Simulation summary

At the r2SCAN meta-GGA level, Bi impurity at a Σ19 [1-10](331) symmetric tilt GB in fcc Cu (replacing Cu at the grain-boundary plane, solute density 1/1.11 nm⁻²) (remark: this method missed its lab check) shows an E_seg vs. substitutional solute in bulk Cu (E_seg < 0: segregation favored) of -0.94 eV.

At the r2SCAN+rVV10 level, the reaction Bi (adatom) + As (top layer) → Bi (top layer) + As (adatom) (incorporation of an adatom) on clean (110) surface of GaAs (1.35 nm² supercell) shows a Bader charge of the Bi adatom of 0.15 e and a Bader charge of Bi in the topmost layer of -0.13 e.

At the LDA on r2SCAN+rVV10 geometries level, a shorted parallel-plate capacitor made of (0001)-oriented WZ Ga0.67Sc0.33N and (001)-oriented, nickel-terminated NiAl electrodes (8 cation monolayers, alloy ordered with zigzag chains of the minor cation, misfit taken up by straining the CsCl-type NiAl, atomically abrupt interfaces, no domain walls) (remark: not checked against measurements) shows an out-of-plane electric field Ez inside the film (negative if antiparallel to P) of -2.2 MV/cm.

According to DFT-LDA, GaN in the flat-layer P6_3/mmc-type hexagonal structure (planarity imposed), 4.17% of cation sites occupied by Dy (fully relaxed Ga46Dy2N48 supercell, one special quasi-random structure) (remark: not checked against measurements) has a lattice constant a of 3.310 Å and a c of 4.668 Å.

At the HSE06 ΔSCF on r2SCAN geometries level, a Zn atom (neighbours O at 1.94, 1.94, 2.00 and 2.11 Å; nearest metal In at 2.97 Å) in amorphous 4:1:1 indium-gallium-zinc oxide (undefected host, quenched structure no. 6) (remark: not checked against measurements; a learned potential made the glass) shows a XPS chemical shift ΔEb of the Zn 2p level relative to its mean in the defect-free film of 0.17 eV.

According to HSE06+D3(BJ)//r2SCAN+rVV10, a 4-atom molybdenum nucleus on the clean α-MoO3(010) surface (most stable cluster geometry obtained, surface reaction not included) (remark: the same calculation in r2SCAN+rVV10 missed its lab check; an atom lies within the surface; includes a change of depth between the clusters; a larger cell may hold a lower, longer shape; the program warned about an electronic state) has an energy to split into supported clusters of 2 and 2 atoms of 0.03 eV.

According to rev-vdW-DF2//r2SCAN+rVV10, initially bare GaAs(110), after adsorbing 17.7 F per nm² (1.35 nm² cell) (remark: a rebuilt layer, which a real surface needn't reach; r2SCAN+rVV10 missed its lab check on level shifts) has a change in vacuum level on surface modification, aligned to the potential in the slab interior of 1.42 eV.

At the rev-vdW-DF2 level, the RuCp2/Pd(111) adsorption system with no coadsorbates (0.95 intact molecules per nm²) (remark: partly dissociated, with a bond stretched by over 18%) shows a shortest Ru(adsorbate)-Pd(surface) bond length of 2.48 Å.

At the HSE06-D3(BJ)//r2SCAN+rVV10 level, the etch step (*N)SiF3 + HF(g) → *NH + SiF4(g) (HF breaking the last Si-N back bond; once the site has reacted with 2 HF) on amorphous Si3N4 slab bearing 4.3 NH2 and 4.3 NH per square nanometer of surface (reaction site: Si, initial bonds to F: 1.57, 1.58 and 1.59 Å, to N: 1.68 Å, bond broken: 1.68 Å, cell area: 1.16 nm²) (remark: its edge-sharing tetrahedra may be unusually reactive; one patch of a glass that a learned potential made; one site of one small amorphous model; the reference surface relaxed to a lower form; the surface is metastable, as it has a lower form) shows a calculated E_LUMO − E_HOMO of the reacted thin slab (surface states counted, any gas product removed) of 4.64 eV, an E_HOMO of the reacted slab (E_vac = 0, any gas product removed) of -5.45 eV and a lowest unoccupied energy level of the slab relative to vacuum after the reaction step and removal of any gaseous product of -0.80 eV.

According to LC-ωPBE-D3(BJ)/SMD//B3LYP-D4, the aqueous cleavage of the Si-O bond of Si(OH)3-OSO2OH (a cluster model of SiO2 in sulfuric acid) by HO2⁻ (keeping its O-O bond) (3 further explicit waters, etchant at 1 mol/L, associative path) (remark: this method missed its lab check) has a Gibbs free energy of activation ΔG‡ at 25 °C for the greatest climb from the reactants or any previously reached minimum of 46.3 kJ/mol and a log10(k_Eyring/s⁻¹) per bond at 25 °C with 1 mol/L etchant of 4.7.

At the r2SCAN meta-GGA level, an O atom (bonded to 4 In; 3.37 Å from the defect) at an O vacancy with one H 3.2 Å away (charge -1; as H on metal; the missing O was bonded to 1 In, 1 Ga and 1 Zn; the metals nearest to the vacant site are In at 1.7 Å, In at 2.0 Å, In at 2.3 Å, Zn at 2.3 Å and Zn at 3.7 Å) in amorphous 5:1:6 indium-gallium-zinc oxide (remark: such values missed their lab check; a learned potential made the glass; the structure isn't a minimum in HSE06; metals trap two of the electrons, and in HSE06 such forms are almost never as stable as charge +1) shows a C_Q(¹⁷O) of 2.09 MHz and an EFG asymmetry parameter η of 0.81.

According to r2SCAN meta-GGA, the magnesium-phosphorus pair (Mg_Si–P_Si) in 4H-SiC (4H polytype, charge -1, on the Si site with 4 C at 1.88 to 1.89 Å, atom: C with 1 P at 1.73 Å, 2 Si at 1.85 to 1.86 Å and 1 Mg at 2.11 Å, 1.7 Å from the defect) has a net Bader charge on C in the ground state of -2.55 e and a defect-induced change in the Bader charge on carbon of 0.18 e.

According to DFT (PBEsol), the fcc Cu(111) / 1 atomic plane of rock-salt TiN(001) / fcc Cu(111) junction (layers given from bottom to top, coincidence supercell of 5:3:5 surface cells, strain ≤ 2.3%, close-packed directions rotated by 14° then 14° from one crystal to the next, both leads in the same orientation) (remark: the same calculation in r2SCAN missed its lab check; an idealized interface) has an interfacial work of adhesion between TiN and the underlying Cu of 1.84 J/m^2.

At the RPBE level, Y at the [1-10] Σ19 (116) symmetric tilt grain boundary in bcc Mo (one solute per 0.61 nm² of boundary area) (remark: only its sign in r2SCAN was checked against measurements) shows an effect of solute on work of separation, per solute atom, Rice-Wang (positive = cohesion-enhancing, negative = embrittling), ground-state solute site on either fracture surface of -0.74 eV.

At the PBEsol ΔSCF on r2SCAN geometries level, an O atom (bonded to 1 Ti at 1.99 Å and 2 Hf at 2.00 to 2.21 Å; 3.2 Å from the defect's centre; 1.9 Å into the monoclinic HfO2(001) from the electrode's outer plane) at C on O's site (1.5 Å outside the electrode's outer plane) in a stack of metal-insulator-metal stack (monoclinic HfO2(001), Ti3AlC(001) electrodes) (remark: atoms' shifts narrowly missed their lab check; one small model of the interface; atoms move off their sites; the stack's own moments are left out; the oxide's binding energies are probably too high) shows an O 1s BE (vs. EF, calibrated to one measured line) of 530.76 eV.

According to r2SCAN+rVV10, vacancy-compensated Er-doped Pca2₁ ZrO2, Er on 6.25% of cation sites and vacancies on 1.56% of O sites (uniform switching with polar-spacer interchange, (001) film, ε_biax = -2%, one quasirandom Zr30Er2O63 cell) (remark: 4f levels left out) has a volume per cation at the transition state of 33.29 Å3 and a calculated energy band gap (at the transition state) of 3.99 eV.

According to G0W0@ωB97X-D3(BJ)//ωB97X-D3(BJ), gaseous PCl2(OEt) (name: dichloro(ethoxy)phosphine) has an electron binding energy of occupied level 1, numbered downward from the highest with degenerate levels taken together of 10.2 eV, an electron binding energy of occupied level 2, numbered downward from the highest with degenerate levels taken together of 11.4 eV, an electron binding energy of occupied level 3, numbered downward from the highest with degenerate levels taken together of 11.8 eV, an electron binding energy of occupied level 4, numbered downward from the highest with degenerate levels taken together of 12.1 eV, an electron binding energy of occupied level 5, numbered downward from the highest with degenerate levels taken together of 13.0 eV and an electron binding energy of occupied level 6, numbered downward from the highest with degenerate levels taken together of 13.2 eV.

At the r2SCAN+rVV10 level, a single Pb adatom on bare α-Al2O3(0001) shows a shortest distance to an O atom at the transition state of the lowest-barrier hop of 2.52 Å, a Δz from the clean surface's topmost atom, at the saddle point of the hop with the lowest activation energy of 2.09 Å, a Bader charge at the saddle point for the most favorable hop of 0.18 e and an unsigned Hirshfeld spin moment of the adatom in the transition state for the easiest hop of 0.00 Bohr magnetons.

At the B3LYP-D4/C-PCM level, the first reaction intermediate as water cleaves the Si-N bond of SiF3-NHSiH3 (a Si₃N₄ cluster model) in aqueous solution (6 further explicit waters, in pure water, associative path; at this point: adduct) shows a Si–N(leaving group) distance of 1.741 Å, a length of the new Si-O bond of 1.674 Å and a bond angle between the newly attached and departing groups of 123 °.

According to BEEF-vdW on rescaled rev-vdW-DF2 geometries, titanium replacing one molybdenum atom 0.1 Å below the tetragonal MoSi2(110) surface terminated by molybdenum and silicon (remark: the same calculation in rev-vdW-DF2 missed its lab check on pure metals) has a Ti_Mo defect formation energy with chemical potentials from solid Ti and solid Mo of -0.40 eV and a segregation energy relative to the equivalent site 4.6 Å below the surface (negative if this site is favored) of -0.76 eV.

At the rev-vdW-DF2 level, HCOOH on clean Ti(0001) (coverage 0.84 per nm², reacted: split into CHO2 (on Ti) and H (on Ti), 1 O-H bond opened) (remark: the same calculation in r2SCAN+rVV10 missed its lab check; the program warned about an electronic state; other products may be lower) shows an adsorption energy with surface reaction, referenced to the gas-phase molecule (exothermic negative) of -5.49 eV.

At the HSE06 hybrid DFT level, the carbon-hydrogen pair (C_N–H_i) in BN (space group F-43m, cubic) (charge -1, spin 1/2, about Cs symmetry, nucleus: N with 4 B at 1.54 to 1.58 Å, 3.65 Å from the atom with the most spin) (remark: this charge is never the stable one) shows a p-orbital spin population in the atom's PAW sphere of 0.008 electrons.

At the r2SCAN+rVV10 level, monoclinic HfO2, space group P21/c, with Al on 6.25% and W on 3.12% of cation sites (fully relaxed Hf29Al2WO64 supercell, one special quasi-random structure) shows a β angle of 99.0 ° and a volume per cation of 33.91 Å3.

According to RPBE, a 2-atom Mg cluster on Ru(0001), with a quarter layer of O in hcp hollows (2×2) (lowest form found, unreacted with the surface) (remark: the same calculation in r2SCAN+rVV10 missed its lab check; rests on an intact structure that is metastable against reacting with the surface) has an island binding energy per atom with respect to well-separated adatoms (> 0 if bound) of 0.07 eV, an E_detach (one atom to an isolated adatom) of 0.14 eV, an excess energy per atom relative to the bulk metal of -0.47 eV and a binding energy per atom relative to free atoms (positive = bound) of 1.80 eV.

According to r2SCAN+rVV10, the reaction Si-H* + Al(OMe)3 → Si-Al(OMe)2* + MeOH (ligand exchange on a hydrogen-ended surface) on Si(100)-(2×1), with one H on each dimer atom (1.18 nm² cell) has a TS bond length of the new H-O bond of 1.29 Å, a TS bond length of the new Al-Si bond of 2.67 Å, a saddle-point distance R(Si···H) of the bond broken in the reaction of 1.83 Å, a saddle-point distance R(Al···O) of the bond broken in the reaction of 1.80 Å and a lower limit on νi of the TS imaginary mode of 1067 cm⁻¹.

At the HSE06 hybrid DFT level, the calcium-magnesium pair (Ca_Ga–Mg_Ga) in wurtzite GaN (ground-state configuration in each charge state) (remark: the pair may not be bound; not checked against measurements) shows a (-1/-2) charge transition level above the VBM at -1.5% hydrostatic volume change of 1.322 eV, a (-1/-2) charge transition level above the VBM at +1.5% hydrostatic volume change of 1.292 eV, a CTL (-1/-2) referenced to the valence band edge, -2% in-plane biaxial strain on (001) of 1.266 eV, a CTL (-1/-2) referenced to the valence band edge, +2% in-plane biaxial strain on (001) of 1.204 eV, an ε(-1/-2) − E_VBM for the lowest-energy orientation under [100] uniaxial stress at -1% strain of 1.264 eV and an ε(-1/-2) − E_VBM for the lowest-energy orientation under [100] uniaxial stress at +1% strain of 1.278 eV.

According to HSE06-D3(BJ)//r2SCAN+rVV10, the etch step CHF3(g) → CHF2 (on 1 As) + F (on 1 Ga) (CHF3 breaking its C-F bond) on (110) face of In0.5Ga0.5As with no preadsorbed species (cell area 1.46 nm²) (remark: not checked against measurements; the alloy is an ordered stand-in) has a reactant adsorption energy (negative if bound) of -0.28 eV and an E(product) − E(separated reactants) of -0.59 eV.

At the PBEsol ΔSCF on r2SCAN+rVV10 geometries level, a Cl atom (bonded to Hf of the surface) of reacted HCl (split into Cl (on Hf) and H (on O)) on fluorine-terminated m-HfO2(001) with a bridging F density of 7.6 nm⁻² (adsorption density 0.95 nm⁻²) (remark: not checked against measurements; one of several forms of this termination; the surface is metastable, as it has a lower form; other products may be lower) shows a Cl 2p3/2 XPS chemical shift referenced to the Cl atom bonded to H in the free HCl molecule of -3.68 eV.

According to rev-vdW-DF2, the reaction Si3H8* → SiH3SiH2* + SiH3* on Si-terminated PtSi(011) (axes b < a < c) precovered with 6.3 Cl per nm² (supercell area of 1.58 nm²) (remark: not checked against measurements; the surface itself rearranges) has a ΔE_rxn (species adsorbed separately) of -0.05 eV.

At the DD-PBE0 on HSE06 geometries level, the gallium-lithium pair (Ga_Mg–Li_Mg) in rock-salt MgO (charge -1, spin 1/2, about C2v symmetry, nucleus: Mg with 6 O at 2.02 to 2.11 Å, 4.36 Å from the atom with the most spin, mean of 2 alike) (remark: this charge is never the stable one; the isotropic part lacks core polarization) shows a ²⁵Mg isotropic hyperfine coupling constant of -7.06 MHz and a ²⁵Mg axial hyperfine parameter b (A∥ = a + 2b) of -0.35 MHz.

According to HSE06-D3(BJ)//r2SCAN+rVV10, the reaction Al(CH3)2* → AlCH3* + CH3* (decomposition of an adsorbed fragment; the group's CH3 moves to a surface In atom that is bonded to its site, and its Al atom bonds to a surface As atom that is two bonds from its site) at two bonded surface atoms (In-CH3 and As-Al(CH3)2) on otherwise clean InAs(110) surface (1.57 nm² supercell) (remark: not checked against measurements; the surface rearranged as it relaxed) has an E_rxn of 0.50 eV and a ΔEr (product at best site found) of 0.11 eV.

At the r2SCAN meta-GGA level, Mo2C (space group Pbcn) (ζ-Fe2N-type structure, axes a < c < b, in shear on (010) along [100], other stresses relaxed) shows a length of the most stretched Mo–C bond at 0% shear strain of 2.104 Å, a length of the most stretched Mo–C bond at 1.4% shear strain of 2.114 Å, a length of the most stretched Mo–C bond at 3.5% shear strain of 2.131 Å, a length of the most stretched Mo–C bond at 7% shear strain of 2.163 Å, a length of the most stretched Mo–C bond at 10.5% shear strain of 2.198 Å and a length of the most stretched Mo–C bond at 14% shear strain of 2.236 Å.